DFT results

| compound | space group | case | theory | frequency at which the normalised accumulated lattice thermal conductivity for 100 nm crystallites reaches 50% [cm⁻¹] | frequency at which the normalised accumulated lattice thermal conductivity for 100 nm crystallites reaches 90% [cm⁻¹] |
|---|---|---|---|---|---|
| vacancy-ordered double perovskite rubidium hexachlorotitanate | - | at 300 K | r2SCAN+rVV10 | 39 | 326 |
| Sr4BiSbO | I4mm, #107 | at 300 K | r2SCAN+rVV10 | 50 | 201 |
| La3YFe4O12 | Pm, #6 | at 600 K | r2SCAN+U | 65 | 281 |
| germanium monosulfide (GeS) | P21/m, #11 | at 600 K | r2SCAN+rVV10 | 59 | 163 |
| alpha-VTeO4 | - | at 600 K | r2SCAN+U+rVV10 | 68 | 394 |
| NiMn2Ti3(PO4)6 | R3, #146 | at 600 K | r2SCAN+U | 57 | 252 |
| AgIn2PSe2 | I-4m2, #119 | at 300 K | r2SCAN+rVV10 | 56 | 143 |
| Ba2LaInS5 | Cmc21, #36 | at 600 K | r2SCAN+rVV10 | 59 | 126 |
| Ca2Bi2Se5 | P-3m1, #164 | at 300 K | r2SCAN+rVV10 | 51 | 137 |
| CrAsSe4 | C2/m, #12 | at 300 K | r2SCAN+rVV10 | 65 | 128 |
| double perovskite strontium yttrium ruthenate | - | at 300 K | r²SCAN | 69 | 218 |
| mercury(II) molybdate (HgMoO4) | C2/c, #15 | at 300 K | r²SCAN | 57 | 313 |
| CaZrGeO5 | P-1, #2 | at 300 K | r²SCAN | 106 | 532 |
| SrCo6O11 | P63/mmc | at 600 K | r2SCAN+U | 114 | 361 |
| CrRhBr6 | C2, #5 | at 600 K | r2SCAN+U+rVV10 | 44 | 110 |
| magnesium scandium selenide spinel | - | at 600 K | r²SCAN | 51 | 138 |
| Sr2Bi2O2Se3 | C2/m | at 300 K | r²SCAN | 50 | 326 |
| langasite-type Ba3Fe3TaSi2O14 | - | at 300 K | r2SCAN+U | 49 | 245 |
| CuZn(OH)3Cl | P21/m | at 300 K | r2SCAN+rVV10 | 60 | 170 |
| nickel metasilicate (NiSiO3) | C2/c, #15 | at 300 K | r2SCAN+U | 109 | 329 |
| strontium fluoride (SrF2) | P-62m, #189 | at 300 K | r²SCAN | 73 | 274 |
| RbFeS2 | C2/c, #15 | at 600 K | r2SCAN+rVV10 | 62 | 216 |
| SrHfTeO6 | P-31c, #163 | at 300 K | r²SCAN | 67 | 169 |
| Dy2HfS5 | Pnma, #62 | at 300 K | r²SCAN | 54 | 129 |